The (10-10) surface of SnO2 [P3121] (7.6 Å film) was studied in r2SCAN meta-GGA, where its calculated smallest direct gap equals 1.804 eV. In experiments on bulk SnO2 (P42/mnm), the band gap is 3.6 eV (0 K).

Within HSE06 hybrid DFT, a (110)-oriented film of InP (indium phosphide) (t ≈ 8 Å, outermost In atoms replaced with Y) is found to have a calculated smallest direct gap of 1.314 eV.